Calculated properties

According to HSE06, interstitial O next to a substitutional S atom in Si (charge +1, spin 1/2, about C1 symmetry, nucleus: Si with 4 Si at 2.35 to 2.36 Å, 3.64 Å from the atom with the most spin) (remark: the isotropic part lacks core polarization) has a ²⁹Si A-tensor principal component of least magnitude of -32.4 MHz, an intermediate-magnitude principal value of the ²⁹Si hyperfine tensor of -34.5 MHz and a largest-magnitude principal value of the ²⁹Si hyperfine tensor of -41.6 MHz.
According to HSE06, Si-site Zn in β-Si₃N₄ (charge -1, spin 1/2, about Cs symmetry, nucleus: Si with 4 N at 1.72 to 1.74 Å, 1.74 Å from the atom with the most spin, mean of 2 alike) (remark: the isotropic part lacks core polarization) has a ²⁹Si A-tensor principal component of least magnitude of 28.3 MHz, an intermediate-magnitude principal value of the ²⁹Si hyperfine tensor of 28.5 MHz and a largest-magnitude principal value of the ²⁹Si hyperfine tensor of 29.4 MHz.
According to HSE06, interstitial Au in α-quartz SiO2 (P3221) (charge +2, spin 1/2, about C2 symmetry, nucleus: Si with 4 O at 1.59 to 1.66 Å, 3.33 Å from the atom with the most spin, mean of 2 alike) (remark: the isotropic part lacks core polarization) has a ²⁹Si A-tensor principal component of least magnitude of 2.43 MHz, an intermediate-magnitude principal value of the ²⁹Si hyperfine tensor of 3.19 MHz and a largest-magnitude principal value of the ²⁹Si hyperfine tensor of 3.44 MHz.
At the HSE06 level, Si-site Cr in 4H-SiC (4H polytype, charge +1, spin 1/2, on the hexagonal site of Si, about C1 symmetry, nucleus: Si with 4 C at 1.87 to 1.91 Å, 3.1 Å from the atom with the most spin, the higher in isotropic coupling's size of 2 such) (remark: the isotropic part lacks core polarization) shows a ²⁹Si A-tensor principal component of least magnitude of -14.8 MHz, an intermediate-magnitude principal value of the ²⁹Si hyperfine tensor of -15.4 MHz and a largest-magnitude principal value of the ²⁹Si hyperfine tensor of -21.1 MHz.
At the HSE06 level, Si-site Cu in sinoite (Si₂N₂O) (charge 0, spin 3/2, about C1 symmetry, nucleus: Si with 1 O at 1.61 Å and 3 N at 1.71 to 1.77 Å, 3.16 Å from the atom with the most spin) (remark: the isotropic part lacks core polarization) shows a ²⁹Si A-tensor principal component of least magnitude of 7.12 MHz, an intermediate-magnitude principal value of the ²⁹Si hyperfine tensor of 8.08 MHz and a largest-magnitude principal value of the ²⁹Si hyperfine tensor of 8.64 MHz.
According to HSE06, a missing Si atom next to Ge-site P in zincblende SiGe (an ordered alloy, charge 0, spin 1/2, about Cs symmetry, nucleus: Si with 4 Ge at 2.40 to 2.41 Å, 6.1 Å from the atom with the most spin, mean of 2 alike) (remark: the isotropic part lacks core polarization) has a ²⁹Si A-tensor principal component of least magnitude of -9.04 MHz, an intermediate-magnitude principal value of the ²⁹Si hyperfine tensor of -9.54 MHz and a largest-magnitude principal value of the ²⁹Si hyperfine tensor of -16.5 MHz.